Formula; Symmetry; Case; Theory; Remark; Result
GaAlO3; R3c; (11-20) surface, 7.3 Å film; vdW-DF; doubtful: it includes the strain energy of another functional's geometry; surface energy 1.69 J m⁻²
Hf2SSe2Te; -; free-standing 2D crystal; rev-vdW-DF2; doubtful; VBM depth below vacuum 4.99 eV
PbSnSeTe (11-20) surface; R3m; 6.6 Å film; DFT (r2SCAN); -; VBM depth below vacuum 4.45 eV
GaBN2 (11-20) surface; P3m1; 5.7 Å film; vdW-DF-cx; -; VBM depth below vacuum 5.20 eV
Li2NbBiO6 (11-20) surface; R-3; 10.4 Å film; HSE06@PBE; -; calculated energy gap 2.35 eV
KBiS2; -; slab model of the (11-20) surface, about 10 Å thick; WC; -; VBM depth below vacuum 4.22 eV
SnSi2 (11-20) surface; P3m1; 8.3 Å film, hydrogen-capped; MACE-MPA-0 (machine-learned potential); -; surface formation energy with respect to the bulk and H2 molecules 0.108 J m⁻²
β-NaAlO2 (010) surface; -; 10.6 Å film; DFT-PBE; -; VBM depth below vacuum 5.66 eV